First-principles data

| Compound | Symmetry | Functional | Result | lab value |
|---|---|---|---|---|
| pyrochlore NbTlO$_3$ | - | r2SCAN+rVV10 | crystal density 7.63 g cm⁻³; energy above the convex hull of competing phases 6 meV atom⁻¹; cohesive energy 5.89 eV per atom | - |
| Ba$_2$CeO$_8$ | I$\bar{4}$2m | DFT-r2SCAN | crystal density 4.54 g cm⁻³; energy above the convex hull of competing phases 197 meV atom⁻¹; cohesive energy 4.76 eV per atom | - |
| Sn$_3$Mg$_5$P$_6$Te$_2$ | I$\bar{4}$3m | r2SCAN+rVV10 | crystal density 3.59 g cm⁻³; energy above the convex hull of competing phases 30 meV atom⁻¹; cohesive energy 3.39 eV per atom | - |
| Zr$_3$Y$_2$C$_2$N$_3$ | I4/mmm | DFT-r2SCAN | crystal density 6.38 g cm⁻³; energy above the convex hull of competing phases 55 meV atom⁻¹; cohesive energy 7.04 eV per atom; total density of states (TDOS) at E$_F$ 0.15 per eV per atom | - |
| HfSr$_3$O$_5$ | P4/mbm | r2SCAN+rVV10 | crystal density 6.14 g cm⁻³; energy above the convex hull of competing phases 50 meV atom⁻¹; cohesive energy 6.34 eV per atom | - |
| Hg$_4$Cu$_{11}$Si$_5$Te$_{20}$ | I$\bar{4}$2m | DFT-r2SCAN | crystal density 6.32 g cm⁻³; energy above the convex hull of competing phases 4 meV atom⁻¹; cohesive energy 2.98 eV per atom; total density of states (TDOS) at E$_F$ 0.18 per eV per atom | - |
| Ba2AgBr3 | P21/m | r2SCAN+rVV10 | crystal density 5.05 g cm⁻³; energy above the convex hull of competing phases 136 meV atom⁻¹; cohesive energy 3.86 eV per atom | - |
| Zr$_6$Ge$_2$Si$_9$P | P$\bar{1}$ | DFT-r2SCAN | crystal density 5.30 g cm⁻³; energy above the convex hull of competing phases 62 meV atom⁻¹; cohesive energy 5.51 eV per atom; total density of states (TDOS) at E$_F$ 0.35 per eV per atom | - |
| PaC | Fm$\bar{3}$m | DFT-r2SCAN | crystal density 12.27 g cm⁻³; energy above the convex hull of competing phases -52 meV atom⁻¹; cohesive energy 7.57 eV per atom; total density of states (TDOS) at E$_F$ 0.77 per eV per atom | - |
| wurtzite BeS | - | r2SCAN+rVV10 | crystal density 2.37 g cm⁻³; energy above the convex hull of competing phases 8 meV atom⁻¹; cohesive energy 4.71 eV per atom | BeS (F-43m): cohesive energy = 824 kJ/mol (heats of formation); BeS (ZnS type, F-43m): density = 2.36 g/cm³ |
| TiF$_6$ | C2/m | r2SCAN+rVV10 | crystal density 3.10 g cm⁻³; cohesive energy 3.84 eV per atom | - |
| Be$_3$W | P$\bar{3}$m1 | DFT-r2SCAN | crystal density 8.82 g cm⁻³; energy above the convex hull of competing phases 109 meV atom⁻¹; cohesive energy 4.98 eV per atom; total density of states (TDOS) at E$_F$ 0.17 per eV per atom | - |
| Ir$_{16}$CuY$_7$O$_{48}$ | P31m | DFT-r2SCAN | crystal density 8.50 g cm⁻³; energy above the convex hull of competing phases 88 meV atom⁻¹; cohesive energy 5.46 eV per atom | - |
| Li6SrPb2O6 | R-3 | DFT-r2SCAN | crystal density 5.72 g cm⁻³; energy above the convex hull of competing phases 94 meV atom⁻¹; cohesive energy 4.09 eV per atom | - |
| Rb4Mg4RhBi3 | C2/m | DFT-r2SCAN | crystal density 4.73 g cm⁻³; energy above the convex hull of competing phases 165 meV atom⁻¹; cohesive energy 2.24 eV per atom | - |
| ordered CdSn$_{0.5}$Si$_{0.5}$P$_2$ | I$\bar{4}$ | DFT-r2SCAN | crystal density 4.41 g cm⁻³; energy above the convex hull of competing phases 4 meV atom⁻¹; cohesive energy 3.18 eV per atom | - |
| half-Heusler PdDySb | - | DFT-r2SCAN | crystal density 9.20 g cm⁻³; energy above the convex hull of competing phases -154 meV atom⁻¹ | - |
| Bi12ZnO20 | I23 | DFT-r2SCAN | crystal density 9.36 g cm⁻³; energy above the convex hull of competing phases 58 meV atom⁻¹; cohesive energy 3.81 eV per atom; total density of states (TDOS) at E$_F$ 0.52 per eV per atom | - |
| γ-InSe | R3m | r2SCAN+rVV10 | crystal density 5.45 g cm⁻³; energy above the convex hull of competing phases -42 meV atom⁻¹; cohesive energy 3.32 eV per atom | density = 5.59 g/cm³ (rhombohedral) |
| MnSiO3 | P21/c | r2SCAN+U | crystal density 3.78 g cm⁻³; energy above the convex hull of competing phases -1 meV atom⁻¹ | density = 3.819 g/cm³ (primitive clinopyroxene) |
| Ti$_3$BeCs$_2$O$_8$ | Pc | DFT-r2SCAN | crystal density 3.56 g cm⁻³; cohesive energy 5.96 eV per atom | - |
| Mo$_{15}$S$_{19}$ | P6$_3$/m | DFT-r2SCAN | crystal density 4.81 g cm⁻³; energy above the convex hull of competing phases 73 meV atom⁻¹; cohesive energy 4.88 eV per atom; total density of states (TDOS) at E$_F$ 0.52 per eV per atom | - |
| Mo$_2$Zn$_3$O$_9$ | P2$_1$/m | DFT-r2SCAN | crystal density 4.31 g cm⁻³; energy above the convex hull of competing phases 8 meV atom⁻¹; cohesive energy 4.87 eV per atom | - |
| V3O7 | Pmma | DFT-r2SCAN | crystal density 3.57 g cm⁻³; energy above the convex hull of competing phases 66 meV atom⁻¹; cohesive energy 5.86 eV per atom; total density of states (TDOS) at E$_F$ 0.24 per eV per atom | V3O7 (C2/c): density = 3.46 g/cm³ (single crystal, macroscopic density) |